DFT results

stannite Cu2GeHgS4 (space group I-42m), bromine-for-sulfur substitution (Br_S), 1 of 16 replaced by r2SCAN+D3(BJ)-ATM → calculated HOMO-LUMO gap 0.000 eV
CoIrO6Sr(11-20) (space group P312), 5.1-Å-thick slab by HSE06 → electron affinity 5.4 eV
Ba2MgSi4Zn3 (space group P-4m2) by r2SCAN+SOC → D(E) averaged from about 0.4 eV below to about 0.4 eV above EF 0.228 states/eV per atom
LaYO4 (space group Cm), (010) surface, 4.0 Å film by HISS → ionization potential 6.2 eV
CoGeSi (space group F-43m) by PBEsol → D(E) averaged from about 0.4 eV below to about 0.4 eV above EF 0.420 states/eV per atom, formation energy referenced to the Fm-3m phases of CoSi2 and CoGe2 46.35 meV per atom
GaIn5P2Sb4 (space group Cm), neutral indium-site vacancy (V_In) (site 3 of 5), 24-atom supercell, referenced to the pure elements by HSE06 (remark: doubtful: it includes the strain energy of another functional's geometry) → ΔEf 3.2 eV
CTaW (space group P-3m1), neutral carbon-site vacancy (V_C) (next to 6 W), 48-atom host supercell by r2SCAN+SOC → D(E) averaged from about 0.4 eV below to about 0.4 eV above EF 0.329 states/eV per atom
AuSn3Sr2Zn4 (space group C222), cobalt-for-zinc substitution (Co_Zn) (site 2 of 3), 1 of 12 replaced by r2SCAN → D(E) averaged from about 0.4 eV below to about 0.4 eV above EF 0.333 states/eV per atom, spin polarization around the Fermi energy -3.80 %, net magnetic moment of the simulation cell (spin only) 1.925 Bohr magnetons, highest spin magnetic moment among all atomic sites 1.795 Bohr magnetons
Mo2NbSe8Ti (space group Pmm2), neutral selenium-site vacancy (V_Se) (next to 2 Mo and 1 Ti), 24-atom supercell, referenced to the pure elements by r2SCAN+rVV10 → ΔEf 2.3 eV
Nb2O11PbV2 (space group R-3m) by PBEsol → volume per atom 15 A^3/atom
HfMgNiZn(110) (space group F-43m), 4.4-Å-thick slab by r2SCAN+rVV10 → calculated Eg 0.0 eV
ClCsHRb (space group R3m), neutral hydrogen-site vacancy (V_H), 28-atom supercell, referenced to the pure elements by optB88-vdW (remark: doubtful: it includes the strain energy of another functional's geometry) → ΔEf 1.6 eV
LaMoO4(010) (space group C2/c), 5.7-Å-thick slab by r2SCAN → electron affinity 2.9 eV
ordered CdS0.5Se0.5 (space group P-4m2), phosphorus-for-selenium substitution (P_Se), 1 of 8 replaced by EV93 (remark: doubtful) → net magnetic moment of the simulation cell (spin only) 0.342 Bohr magnetons, highest spin magnetic moment among all atomic sites 0.082 Bohr magnetons
half-Heusler BiLiMg by PET-OMAD-S (machine-learned potential) → speed of sound (longitudinal, polycrystalline) 3.355 km s⁻¹, polycrystalline shear wave velocity 2.003 km s⁻¹, ΘD (elastic) 223.9 K
Ag7Al (space group Fm-3m), tin-for-aluminum substitution (Sn_Al), 1 of 4 replaced by r2SCAN → D(E) averaged from about 0.4 eV below to about 0.4 eV above EF 0.232 states/eV per atom